Simulation summary

formula & space group & system & theory & result \\
\hline
La2Au4Ga3Al & P-4m2 & - & r2SCAN & average Bader charge of La 1.64 e; average Bader charge of Au -1.44 e; average Bader charge of Ga 0.30 e; average Bader charge of Al 1.59 e \\
C$_6$H$_8$O$_4$ & P1, #1 & - & r²SCAN+rVV10 & ΔE$_{hull}$ 238 meV/atom; cohesive energy 4.71 eV/atom; density 1.56 g/cm^3 \\
CuLaSrTe$_3$ & Pnma, #62 & - & r²SCAN+rVV10 & ΔE$_{hull}$ 37 meV/atom; cohesive energy 4.43 eV/atom; density 5.89 g/cm^3; formation enthalpy with spin-orbit coupling -1.457 eV/atom \\
Au$_2$Pd$_3$Mg & Cmmm, #65 & - & r2SCAN & electric field gradient (EFG) V$_{zz}$ at magnesium nuclei 0.16 ×10²¹ V/m²; EFG asymmetry (Mg) 0.61; absolute value of eQV_zz/h at the magnesium nucleus 0.783 MHz; position of the highest-frequency peak in the magnesium NQR spectrum 0.221 MHz \\
MnTi2SbO8 & Cmmm & - & HSE06 & maximum magnitude of the atomic-sphere moment μ(Mn) 3.36 Bohr magnetons \\
Rh$_3$Ni$_3$V$_2$ & Pmmm, #47 & - & r2SCAN & density of electronic states at ε$_F$ 0.73 per eV per atom \\
Cu$_2$Ag$_2$Cl$_5$ & P2$_1$/m, #11 & - & r²SCAN+U+rVV10 & 4d orbital population per Ag atom (occupied states) 9.9; DOS-weighted average of E − E$_{VBM}$ over occupied Ag 4d states -2.26 eV; 3d orbital population per Cu atom (occupied states) 9.6; DOS-weighted average of E − E$_{VBM}$ over occupied Cu 3d states -2.85 eV; 3p orbital population per Cl atom (occupied states) 5.6; DOS-weighted average of E − E$_{VBM}$ over occupied Cl 3p states -3.20 eV \\
Ba3Pd4Au4 & I-43m & - & r2SCAN & average Bader volume per Ba atom 27.6 Å3; average Bader volume per Pd atom 19.3 Å3; average Bader volume per Au atom 29.3 Å3 \\
Ta3V2Ru & P4/mmm & 99Ru Mössbauer spectrum & r2SCAN & δ(Ru) relative to metallic Ru 0.01 mm/s; Ru Mössbauer quadrupole coupling constant e²qQ -0.41 mm/s; electric field gradient (EFG) V$_{zz}$ at ruthenium nuclei -5.28 ×10²¹ V/m²; EFG asymmetry (Ru) 0.00 \\
Er$_2$HoLi$_3$Te$_6$ & C2/m, #12 & - & r²SCAN+rVV10 shifted to the HSE06 gap & long-wavelength refractive index 2.76; high-frequency dielectric constant 7.61; refractive index n (λ = 589 nm) 3.12; double refraction at long wavelengths 0.136; Δn at 589 nm 0.261; direct absorption edge (α = 1 μm⁻¹) 2.88 eV \\
IrSnCa$_2$O$_6$ & P2$_1$/c, #14 & - & r2SCAN & total magnetic moment per atom 0.00 μ_B/atom \\
Na3Bi2PuS6 & C2/m & - & r2SCAN & formation enthalpy -1.23 eV/atom \\
Sn$_2$BaCs$_2$Se$_4$ & C2/m, #12 & - & r²SCAN+rVV10 & cell volume per atom 35.7 Å^3/atom \\
Al$_2$Zn$_3$Pd$_4$ & C2/m, #12 & - & r2SCAN & compression modulus 152 GPa \\
BaIr2Zn2 & I4/mmm & - & r2SCAN & electric field gradient (EFG) V$_{zz}$ at barium nuclei 3.71 ×10²¹ V/m²; EFG asymmetry (Ba) 0.00; absolute value of eQV_zz/h at the barium nucleus 21.2 MHz; position of the highest-frequency peak in the barium NQR spectrum 10.6 MHz; electric field gradient (EFG) V$_{zz}$ at zinc nuclei 1.90 ×10²¹ V/m²; EFG asymmetry (Zn) 0.00 \\
C$_{13}$H$_{11}$ClF$_2$N$_2$O$_3$ & P$\bar{1}$, #2 & - & r²SCAN+rVV10 & average Bader charge of C 0.51 e; average Bader charge of H 0.08 e; average Bader charge of O -1.16 e; average Bader charge of N -1.27 e; average Bader charge of Cl -0.21 e; average Bader charge of F -0.68 e \\
CePO$_4$ & P6$_2$22, #180 & - & r²SCAN+U & total magnetic moment per atom 0.06 μ_B/atom \\
In$_5$Pt$_2$Ti$_4$ & P2/m, #10 & - & r2SCAN & density of electronic states at ε$_F$ 0.35 per eV per atom \\
CrInMnSe$_3$ & Cmcm, #63 & - & HSE06 & calculated band-gap energy 0.00 eV \\
C$_3$H$_{12}$NNaO$_8$P$_2$ & P$\bar{1}$, #2 & - & r²SCAN+rVV10 & compression modulus 32 GPa \\
PaBiNaS$_4$ & Imma, #74 & - & r²SCAN+rVV10 shifted to the HSE06 gap & long-wavelength refractive index 2.37; high-frequency dielectric constant 5.59; refractive index n (λ = 589 nm) 2.51; double refraction at long wavelengths 0.018; Δn at 589 nm 0.037; direct absorption edge (α = 1 μm⁻¹) 2.31 eV \\
SnS$_2$O$_8$ & C2/m, #12 & - & r²SCAN+rVV10 & effective electron mass at 13° to the c direction 0.51 m0; effective electron mass at 13° to the a* axis 0.89 m0; electron mass parallel to the b-axis 1.5 m0 \\
ULiI$_6$ & C2, #5 & - & r²SCAN+rVV10 & total magnetic moment per atom 0.00 μ_B/atom \\
AlMnV$_4$ & C2/m, #12 & - & r2SCAN & 3d orbital population per V atom (occupied states) 4.0; barycentre of the filled part of the V 3d band referenced to the Fermi energy -1.59 eV; 3d orbital population per Mn atom (occupied states) 5.8; barycentre of the filled part of the Mn 3d band referenced to the Fermi energy -2.30 eV; 3p orbital population per Al atom (occupied states) 2.7; barycentre of the filled part of the Al 3p band referenced to the Fermi energy -2.92 eV \\